First-principles data

The (100) face of MgAl₃SnN₅ in I4̄, #82 was studied in r2SCAN meta-GGA, where its surface energy equals 2.56 J/m2.
The (112) face of Ca₅Si₃ in I4/mcm, #140 was studied in r2SCAN meta-GGA, where its surface energy equals 0.78 J/m2.
Within r2SCAN meta-GGA, the (100) surface of LaPt4In in F-43m is found to have a surface energy of 1.49 J/m2.
Within r2SCAN meta-GGA, the (101) face of Sc₅Zr₂Ta₃Os₁₀ in I4/mmm, #139 is found to have a surface energy of 2.88 J/m2.
Within r2SCAN meta-GGA, the (311) face of C15 ZrZn₂ in Fd3̄m, #227 is found to have a surface energy of 1.70 J/m2.
Within r2SCAN meta-GGA, the (201) surface of Ca4La6IrPd39Al10 in Pmm2 is found to have a surface energy of 1.49 J/m2.
Within r2SCAN meta-GGA, the (100) face of TiGe₂O₆ in P4₂/mnm, #136 is found to have a surface energy of 1.04 J/m2.
The (010) surface of LiZrNbN3 in Cmcm was studied in GGA-PBEsol, where its surface energy equals 0.98 J/m2.
The (011̄5) face of TiMo₃C₄ in R3m, #160 was studied in r2SCAN meta-GGA, where its surface energy equals 3.06 J/m2.
The (010) face of Ba₇Ge₂S₆ in Imm2, #44 was studied in r2SCAN meta-GGA, where its surface energy equals 0.41 J/m2.
Within r2SCAN+rVV10, the (201) face of Cs₃YF₆ in Ia3̄, #206 is found to have a surface energy of 0.37 J/m2.
The (011̄1) face of LiCuGa₂O₄ in P3̄m1, #164 was studied in r2SCAN meta-GGA, where its surface energy equals 1.05 J/m2.